Calculated properties

r²SCAN+rVV10 with HSE06 band edges predicts that Cmc21 Ag2GeS3(100) contacted by Fm-3m Pd(111) (remark: this method failed a lab check: a barrier's change between two metals on one substrate) has an electron barrier of 0.436 eV and a hole barrier of 1.18 eV.
HSE06 with spin–orbit coupling gives the GaAs/In0.25Al0.125Ga0.625As0.875Sb0.125 heterojunction, (001) orientation, at the in-plane lattice constant of In0.125Al0.875As an electron barrier from the first layer into the second of -0.0846 eV, a hole barrier from the first layer into the second of -0.135 eV, a calculated first layer's gap of 1.14 eV and a calculated second layer's gap of 0.919 eV.